Calculated properties

ZnGeAsP (Cc), Ge on Zn's site | r2SCAN with HSE06 band edges (remark: further charges may be stable) | zero-phonon transition energy for hole capture by the q = +1 defect 0.92 eV | Franck–Condon relaxation energy on hole trapping by the +1 charge state 0.16 eV | average phonon energy for hole capture in charge state +1 28 meV | lower bound on the Huang–Rhys factor S for hole capture in charge state +1 5.7 | classical hole capture barrier from the configuration coordinate diagram (initial charge +1) 0.93 eV | emission peak energy for radiative hole capture in charge state +1 0.77 eV
CuAlTeS (Cc), antisite Te on the S sublattice (Te_S) | r2SCAN with HSE06 band edges | zero-phonon transition energy for hole capture by the q = -2 defect 2.18 eV | Franck–Condon relaxation energy on hole trapping by the -2 charge state 0.53 eV | average phonon energy for hole capture in charge state -2 28 meV | classical hole capture barrier from the configuration coordinate diagram (initial charge -2) 1.27 eV | emission peak energy for radiative hole capture in charge state -2 1.65 eV | PL band width W(300 K) for hole capture by the -2 state 0.41 eV
collinsite (Ca2Mg(PO4)2·2H2O), vacant H site (Vac_H), atomic position 2i: 0.08, 0.17, 0.68 | r2SCAN with HSE06 band edges | ZPL of the conduction-band-to-defect transition (initial charge state 0) 5.61 eV | relaxation energy for electron capture in charge state 0 1.54 eV | mean phonon energy ħω for electron capture at q = 0 107 meV | lower bound on the HR factor for electron capture at charge 0 14.5 | classical energy barrier to non-radiative electron capture by the defect in charge state 0 2.69 eV | peak emission energy Eem for electron capture at charge 0 (if radiative) 4.07 eV
α-Ga4GeO8 (C2/m), antisite Ga on the Ge sublattice (Ga_Ge) | HSE06 (remark: further charges may be stable) | ZPL of the conduction-band-to-defect transition (initial charge state 0) 3.41 eV | relaxation energy for electron capture in charge state 0 1.32 eV | mean phonon energy ħω for electron capture at q = 0 55 meV | lower bound on the HR factor for electron capture at charge 0 24.2 | classical energy barrier to non-radiative electron capture by the defect in charge state 0 0.83 eV | peak emission energy Eem for electron capture at charge 0 (if radiative) 2.09 eV
SrGeO3 (P-1), As on Ge's site, site 2i at 0.24 0.2 0.86 | r2SCAN with HSE06 band edges | zero-phonon transition energy for hole capture by the q = -1 defect 3.24 eV | Franck–Condon relaxation energy on hole trapping by the -1 charge state 1.47 eV | average phonon energy for hole capture in charge state -1 47 meV | lower bound on the Huang–Rhys factor S for hole capture in charge state -1 31.6 | classical hole capture barrier from the configuration coordinate diagram (initial charge -1) 0.54 eV | emission peak energy for radiative hole capture in charge state -1 1.77 eV
MgBeSe2 (I-42d), vacant Be site (Vac_Be) | r2SCAN with HSE06 band edges | ZPL of the conduction-band-to-defect transition (initial charge state -1) 1.77 eV | relaxation energy for electron capture in charge state -1 0.45 eV | mean phonon energy ħω for electron capture at q = -1 39 meV | lower bound on the HR factor for electron capture at charge -1 11.7 | classical energy barrier to non-radiative electron capture by the defect in charge state -1 0.96 eV | peak emission energy Eem for electron capture at charge -1 (if radiative) 1.32 eV
La4Bi2S9 (Pnma), S-site F (F_S), Wyckoff site 4c, atomic coordinates 0.5, 0.25, 0.61 | r2SCAN+rVV10 with HSE06 band edges | zero-phonon transition energy for hole capture by the q = -1 defect 1.10 eV | Franck–Condon relaxation energy on hole trapping by the -1 charge state 0.51 eV | average phonon energy for hole capture in charge state -1 21 meV | lower bound on the Huang–Rhys factor S for hole capture in charge state -1 24.6 | classical hole capture barrier from the configuration coordinate diagram (initial charge -1) 0.17 eV | emission peak energy for radiative hole capture in charge state -1 0.59 eV
AlF3 (Cmcm), Si on Al's site, site 8d at 0.25 0.25 0 | r2SCAN with HSE06 band edges | zero-phonon transition energy for hole capture by the q = -1 defect 8.15 eV | Franck–Condon relaxation energy on hole trapping by the -1 charge state 2.74 eV | average phonon energy for hole capture in charge state -1 61 meV | lower bound on the Huang–Rhys factor S for hole capture in charge state -1 45.0 | classical hole capture barrier from the configuration coordinate diagram (initial charge -1) 2.67 eV | emission peak energy for radiative hole capture in charge state -1 5.41 eV